formula  space group  case  theory  result
ZrSiS  P4/nmm  +2.4% biaxial strain in the (001) plane, other dimensions held  DFT (PBEsol)  mean nearest-neighbour distance 2.643 Å; shortest Si nearest-neighbour distance 2.551 Å; longest Si–X distance (X = first-shell neighbor) 2.827 Å
CuIn2Sn2  C2/c  +1% biaxial strain in the (100) plane, other dimensions held  DFT (PBEsol)  mean nearest-neighbour distance 2.732 Å; shortest Sn nearest-neighbour distance 2.711 Å; longest Sn–X distance (X = first-shell neighbor) 2.737 Å
InCuSn2  Pmma  on the lattice of AuCuSn2  DFT (PBEsol)  mean nearest-neighbour distance 2.603 Å; average In-site bond length (8 nearest neighbors) 2.881 Å
InGaAl2N4  Pm  +1.5% uniaxial strain along [100], other dimensions held  DFT (PBEsol)  mean nearest-neighbour distance 1.938 Å; shortest N nearest-neighbour distance 1.877 Å; longest N–X distance (X = first-shell neighbor) 2.169 Å
Te2MoO9  P4/mmm  on the lattice of W2MoO9  DFT-LDA  mean nearest-neighbour distance 1.887 Å; average Te-site bond length (6 nearest neighbors) 1.896 Å
LiBSe2  P3m1, No. 156  (0001) plane strained biaxially by +3%, remaining dimensions unchanged  DFT-LDA  mean nearest-neighbour distance 2.104 Å; shortest Se nearest-neighbour distance 1.899 Å; longest Se–X distance (X = first-shell neighbor) 2.266 Å
Cl  -  sheet  DFT-LDA  mean nearest-neighbour distance 2.538 Å; vertical distance between the top and bottom atoms 3.634 Å; a-axis lattice constant 3.477 Å; b-axis lattice constant 3.697 Å; average Cl-site bond length (3 nearest neighbors) 2.538 Å
ZrPtAs2Br2  Pm, No. 6  constrained to the ZrPtP2Br2 lattice  rVV10  mean nearest-neighbour distance 2.610 Å; mean first-shell distance ⟨R⟩ for the As site 2.584 Å
Ti3Pd3GeSi2  P-62m, No. 189  (0001) plane strained biaxially by -3.6%, remaining dimensions unchanged  DFT (r2SCAN)  mean nearest-neighbour distance 2.445 Å; shortest Ti nearest-neighbour distance 2.617 Å; longest Ti–X distance (X = first-shell neighbor) 3.223 Å
33R-SiC  R3m, No. 160  uniaxial strain ∥ [1-100]: +1%, transverse dimensions constant  DFT (PBE)  mean nearest-neighbour distance 1.900 Å; shortest C nearest-neighbour distance 1.900 Å; longest C–X distance (X = first-shell neighbor) 1.908 Å
HfTiN  Cmmm, No. 65  uniaxial strain ∥ [100]: -1.5%, transverse dimensions constant  DFT (r2SCAN)  mean nearest-neighbour distance 2.116 Å; shortest N nearest-neighbour distance 2.081 Å; longest N–X distance (X = first-shell neighbor) 2.219 Å
SnGeSi2O8  Imm2, No. 44  (100) plane strained biaxially by +2.4%, remaining dimensions unchanged  DFT (PBEsol)  mean nearest-neighbour distance 1.836 Å; shortest Ge nearest-neighbour distance 1.897 Å; longest Ge–X distance (X = first-shell neighbor) 1.968 Å
AgNaCl2  R-3m, No. 166  constrained to the AgCuCl2 lattice  DFT (PBEsol)  mean nearest-neighbour distance 2.608 Å; average Na-site bond length (6 nearest neighbors) 2.602 Å
Pb2GeSe3  P-3m1, No. 164  shear strain of +2.4% between the [0001] and [1-100] directions  DFT (PBEsol)  mean nearest-neighbour distance 2.913 Å; shortest Pb nearest-neighbour distance 3.010 Å; longest Pb–X distance (X = first-shell neighbor) 3.074 Å
WTiSSe3  P3m1, No. 156  (0001) plane strained biaxially by +3%, remaining dimensions unchanged  PBE+D3(BJ)  mean nearest-neighbour distance 2.526 Å; shortest W nearest-neighbour distance 2.457 Å; longest W–X distance (X = first-shell neighbor) 2.576 Å
VMoN2  R-3m, No. 166  constrained to the TaMoN2 lattice  DFT (PBE)  mean nearest-neighbour distance 2.174 Å; average V-site bond length (6 nearest neighbors) 2.154 Å
hcp Mg  -  (11-20) plane strained biaxially by -3.6%, remaining dimensions unchanged  DFT (PBEsol)  mean nearest-neighbour distance 3.068 Å; shortest Mg nearest-neighbour distance 3.068 Å; longest Mg–X distance (X = first-shell neighbor) 3.169 Å
SnCN2H5Br3  Amm2  on the lattice of SnCN2H5I3  DFT (PBEsol)  mean nearest-neighbour distance 1.601 Å; mean first-shell distance ⟨R⟩ for the Br site 3.098 Å
TaVC2  P3m1, No. 156  constrained to the TaSiC2 lattice  DFT (PBEsol)  mean nearest-neighbour distance 1.971 Å; average V-site bond length (4 nearest neighbors) 1.949 Å
FeCoPtNi  Pmmm, No. 47  (001) plane strained biaxially by +2%, remaining dimensions unchanged  DFT (PBE)  mean nearest-neighbour distance 2.635 Å; shortest Co nearest-neighbour distance 2.635 Å; longest Co–X distance (X = first-shell neighbor) 2.646 Å
Si8CGe7  C2, No. 5  (001) plane strained biaxially by +1.5%, remaining dimensions unchanged  DFT (r2SCAN)  mean nearest-neighbour distance 2.263 Å; shortest Si nearest-neighbour distance 1.987 Å; longest Si–X distance (X = first-shell neighbor) 2.440 Å
CrTe2  -  sheet, +1% in-plane uniaxial strain perpendicular to the shortest lattice vector  DFT (PBEsol)  mean nearest-neighbour distance 2.669 Å; vertical distance between the top and bottom atoms 3.297 Å; shortest Cr nearest-neighbour distance 2.669 Å; longest Cr–X distance (X = first-shell neighbor) 2.676 Å; in-plane lateral strain -0.501 %
FeCo4  I4/mmm  +2% uniaxial strain along [100], other dimensions held  DFT (PBEsol)  mean nearest-neighbour distance 2.434 Å; shortest Co nearest-neighbour distance 2.429 Å; longest Co–X distance (X = first-shell neighbor) 2.525 Å
Hg2STe  P-4m2  on the lattice of Cd2STe  DFT (PBEsol)  mean nearest-neighbour distance 2.615 Å; average Hg-site bond length (4 nearest neighbors) 2.663 Å